Simulation summary

Formula; Space group; Case; Functional; Remark; Result
WAl₅; P6₃22; antisite disorder, long-range order parameter S = -0.01, with 1 fully ordered and 0 fully disordered; PBEsol; a cell changed shape, which a film might not allow; "density of states at the Fermi level 0.44 states/(eV atom); energy above the perfect crystal 0.151 eV/atom"
Pd2Si; P-62m; randomly placed Pd vacancies, 3.2 per 100 lattice sites, or 5% of the Pd sites; PBEsol; -; density of states at the Fermi level 0.20 states/(eV atom)
AlNi; Pm-3m; free-standing 0.41 nm thick (111) film, 5 atomic planes, top and bottom surfaces terminated by aluminum; PBEsol on rescaled r2SCAN geometries; -; density of states at the Fermi level 0.335 states/(eV atom)
MoP; P-6m2; free-standing 1.75 nm thick (0001) film, thickness 11 atomic layers, two Mo-terminated surfaces, plus an ordered top-side F adlayer, areal density 5.5 at./nm²; PBEsol on rescaled r2SCAN geometries; -; density of states at the Fermi level (per atom of the conductor) 0.565 states/(eV atom)
a-Ru₈₀C₂₀; -; amorphized by a melt-quench cycle; PBEsol; "not fully relaxed; a learned potential made the glass"; density of states at the Fermi level 0.88 states/(eV atom)
W; Im-3m; free-standing 0.22 nm thick (110) film, number of atomic layers N = 1; PBEsol on rescaled r2SCAN geometries; -; density of states at the Fermi level 1.78 states/(eV atom)
Ru; P63/mmc; free-standing 1.15 nm diameter [10-10] nanowire, 36 atoms per repeat; RPBE on rescaled r2SCAN geometries; functionals differ widely on its moments; density of states at the Fermi level 1.32 states/(eV atom)
Ta₂N; P-3m1; randomly placed Cu atoms on Ta sites, Ta-site fraction 5%, overall site fraction 3.0/100; r2SCAN on PBEsol geometries; -; density of states at the Fermi level 0.38 states/(eV atom)
Mo₅Si₃; I4/mcm; antisite disorder, long-range order parameter S = 0.76, with 1 fully ordered and 0 fully disordered; PBEsol; -; "density of states at the Fermi level 0.65 states/(eV atom); energy above the perfect crystal 0.176 eV/atom"
WSi₂; I4/mmm; free-standing 0.91 nm thick (110) film, 4 monolayers; PBEsol on rescaled r2SCAN geometries; -; density of states at the Fermi level 0.482 states/(eV atom)
ScAl₃; Pm-3m; free-standing 0.8 nm diameter [100] nanowire, 12 atoms/cell, cell formula Al₉Sc₃; r²SCAN; another spin state competes; density of states at the Fermi level 0.704 states/(eV atom)
IrAl; Pm-3m; free-standing 1.82 nm thick (111) film, 21 atomic layers, both faces Al-terminated; RPBE on rescaled r2SCAN geometries; -; density of states at the Fermi level 0.226 states/(eV atom)
PdAl; P213; randomly placed Pd atoms on Al sites, 6.2 per 100 lattice sites, or 12% of the Al sites; LDA on PBEsol geometries; -; density of states at the Fermi level 0.36 states/(eV atom)
RhSi; P2₁3; free-standing 1.06 nm diameter [100] nanowire, 32 atoms/cell, cell formula Rh₁₆Si₁₆; r²SCAN; -; density of states at the Fermi level 0.284 states/(eV atom)
CoSi; P2₁3; free-standing 0.65 nm diameter [100] nanowire, 14 atoms/cell, cell formula Co₇Si₇; r²SCAN; "partly reconstructed from the ideal cut; magnetic here, unlike the bulk, perhaps spuriously"; density of states at the Fermi level 0.269 states/(eV atom)
AlPt; P2₁3; free-standing 0.69 nm thick (110) film, 12 atomic layers, Al termination on both faces, as-cut d12 = 0.65 Å to the mixed Al/Pt subsurface layer; RPBE on rescaled r2SCAN geometries; -; density of states at the Fermi level 0.579 states/(eV atom)
Ag; Fm-3m; free-standing 0.46 nm diameter [100] nanowire, 4 atoms per period; RPBE on rescaled r2SCAN geometries; -; density of states at the Fermi level 0.656 states/(eV atom)
Au; Fm-3m; free-standing 1.52 nm diameter [110] nanowire, 30 atoms per period; PBEsol + non-self-consistent spin-orbit coupling on rescaled r2SCAN geometries; -; density of states at the Fermi level 0.303 states/(eV atom)
AlRh; Pm-3m; free-standing 1.52 nm diameter [110] nanowire, 58 atoms/cell, cell formula Al₂₉Rh₂₉; RPBE on rescaled r2SCAN geometries; its moments gain little, and may vanish with more k-points; density of states at the Fermi level 0.386 states/(eV atom)
RuAl; Pm-3m; free-standing 0.63 nm thick (110) film, 3 atomic layers, with 7.9 F atoms/nm² adsorbed in an ordered layer on the top face; RPBE on rescaled r2SCAN geometries; -; density of states at the Fermi level (per atom of the conductor) 1.01 states/(eV atom)
Mo; Im-3m; free-standing 0.6 nm diameter [110] nanowire, 8 atoms per repeat; RPBE on rescaled r2SCAN geometries; functionals differ widely on its moments; density of states at the Fermi level 2.23 states/(eV atom)
PtSi; Pnma; free-standing 1.19 nm thick (001) film, 16-atomic-layer slab, Si-terminated on both sides, unrelaxed spacing of 0.66 Å to the subsurface Pt layer; RPBE on rescaled r2SCAN geometries; -; density of states at the Fermi level 0.251 states/(eV atom)
WC; P-6m2; randomly placed W vacancies, W-site fraction 6%, overall site fraction 2.9/100; PBEsol; -; density of states at the Fermi level 0.24 states/(eV atom)
TaC; Fm-3m; randomly placed O atoms on C sites, 5.8 per 100 lattice sites, or 12% of the C sites; r2SCAN on PBEsol geometries; -; density of states at the Fermi level 0.31 states/(eV atom)
a-RuSi; -; amorphized by a melt-quench cycle; PBEsol; a learned potential made the glass; "density of states at the Fermi level 0.44 states/(eV atom); energy above the Pm-3m crystal 0.275 eV/atom"
MoSi2; I4/mmm; free-standing 1.17 nm thick (001) film, 9 atomic layers, both faces Si-terminated and cut 1.29 Å above the next Mo layer, with 9.7 H atoms/nm² adsorbed in an ordered layer on the top face; PBEsol on rescaled r2SCAN geometries; -; density of states at the Fermi level (per atom of the conductor) 0.501 states/(eV atom)
Cu; Fm-3m; free-standing 2.27 nm thick (111) film, 11 monolayers; r²SCAN; -; density of states at the Fermi level 0.295 states/(eV atom)
Os; P6₃/mmc; free-standing 0.96 nm diameter [2-1-10] nanowire, 14 atoms per period; PBEsol + non-self-consistent spin-orbit coupling on rescaled r2SCAN geometries; functionals differ widely on its moments; density of states at the Fermi level 1.01 states/(eV atom)
Ti; P63/mmc; randomly placed Al atoms on Ti sites, 3.1 per 100 lattice sites; PBEsol; -; density of states at the Fermi level 0.92 states/(eV atom)
Rh; Fm-3m; free-standing 3.08 nm thick (111) film, 14 monolayers; PBEsol + non-self-consistent spin-orbit coupling on rescaled r2SCAN geometries; functionals differ widely on its moments; density of states at the Fermi level 1.35 states/(eV atom)
TiAl; P4/mmm; randomly placed Ti vacancies, 11.8 per 100 lattice sites, or 24% of the Ti sites; PBEsol; "the lattice partly rebuilt itself on relaxing; a cell changed shape, which a film might not allow; not fully relaxed"; density of states at the Fermi level 0.79 states/(eV atom)
ScSi; Cmcm; randomly placed Si vacancies, 6.2 per 100 lattice sites, or 12% of the Si sites; r2SCAN on PBEsol geometries; run without spin, though such a defect may be magnetic; density of states at the Fermi level 0.57 states/(eV atom)